Computed values

4H-carborundum, Si-vacancy-assisted migration of Si-site P, 2- charge state, unpaired electrons: 1 by RPA+ on r2SCAN's orbitals (remark: The program warned of lost_moment; this method missed its lab check) => activation energy for migration in the (0 0 1) plane 3.29 eV
Bi2OSe2 [P4/nmm], Bi migration by the interstitial mechanism, charge: 3, path: the easiest by r2SCAN+rVV10 on a learned potential's paths => migration energy ΔEm 1.05 eV
zinc-blende boron nitride, N-vacancy-assisted migration of N-site C, neutral charge state by CCSD(T) embedded in RPA+ (remark: this method missed its lab check) => migration barrier in all three dimensions 7.33 eV
wurtzite beryllium monoxide, interstitial Fe (Fe_i) diffusion, neutral charge state, unpaired electrons: 2 by RPA+ on r2SCAN's orbitals (remark: this method missed its lab check) => activation energy for migration in the (0 0 1) plane 0.54 eV
HfO2, F migration by the vacancy mechanism, monoclinic, on O's site, paired with a vacancy of O, charge +3 by RPA+ on r2SCAN's orbitals (remark: The guest and the vacancy have formal charges of one sign, so they may repel, and be kept together only by the definition; this method missed its lab check) => activation energy for migration in the (1 0 0) plane 1.43 eV
zinc-blende ZnSe [F-43m], interstitial P (P_i) diffusion, 1- charge state by DFT (r2SCAN) => energy barrier for three-dimensional migration 0.78 eV
wurtzite aluminium nitride, interstitial He (He_i) diffusion, neutral charge state by hybrid DFT (HSE06) (remark: this method missed its lab check) => barrier height for migration in the [0 0 1] direction 1.74 eV
orthorhombic disilicon dinitride oxide, interstitial H (H_i) diffusion, 1- charge state by RPA+ on r2SCAN's orbitals (remark: this method missed its lab check) => barrier height for migration in the [0 1 0] direction 0.94 eV
α-quartz germanium(IV) oxide [P3_121], interstitial P (P_i) diffusion, 1- charge state by DFT (r2SCAN) (remark: In r2SCAN a form with the displaced host atom further from the guest, or the host further rearranged, lies up to 0.3 eV below the lowest compact form) => energy barrier for three-dimensional migration 2.05 eV
diamond-cubic carbon, C-vacancy-assisted migration of C-site Ga, 2- charge state, unpaired electrons: 1 by RPA+ on r2SCAN's orbitals (remark: r2SCAN's barrier changed by -0.39 eV from the smaller supercell to the larger, so it may not be converged in the cell's size; r2SCAN's gap at that k-point is only 0.31 eV in one structure, and the RPA is unsure at small gaps; r2SCAN's own value at that k-point differs by 0.51 eV from that with the cell's usual sampling, so the defect's levels disperse or its state differs; The program warned of lost_moment; this method missed its lab check) => migration barrier in all three dimensions 8.41 eV
zinc-blende boron monoarsenide, interstitial K (K_i) diffusion, 1+ charge state by RPA+ on r2SCAN's orbitals (remark: r2SCAN's gap at that k-point is only 0.41 eV in one structure, and the RPA is unsure at small gaps; this method missed its lab check) => migration barrier in all three dimensions 1.26 eV
In2O3, B migration by the vacancy mechanism, bixbyite, on In's site, paired with a vacancy of In, charge -3 by RPA+ on r2SCAN's orbitals (remark: this method missed its lab check) => migration barrier in all three dimensions 2.29 eV
θ-aluminum(III) oxide [C2/m], O-vacancy-assisted migration of O-site C, neutral charge state by DFT (r2SCAN) (remark: r2SCAN's barrier changed by +0.39 eV from the smaller supercell to the larger, so it may not be converged in the cell's size) => ΔEm ([0 1 0] direction) 3.39 eV, upper-bound migration energy Em parallel to the (1 0 0) plane 3.86 eV, upper limit on E_mig for 3D diffusion 4.94 eV
rhombohedral yttrium oxide fluoride [R-3m], interstitial Ni (Ni_i) diffusion, neutral charge state by hybrid DFT (HSE06) => (0 0 1) in-plane migration barrier 0.82 eV
diamond-cubic germanium, interstitial Zn (Zn_i) diffusion, neutral charge state by DFT (r2SCAN) (remark: At the lowest form or the saddle a carrier is only weakly bound, and spreads over much of the supercell) => migration barrier in all three dimensions 0.68 eV
ordered ferroelectric Hf0.5Zr0.5O2 [Pc], interstitial H (H_i) diffusion, 1+ charge state by DFT (r2SCAN) => (0 1 0) in-plane migration barrier 0.83 eV, upper limit on E_mig for 3D diffusion 1.36 eV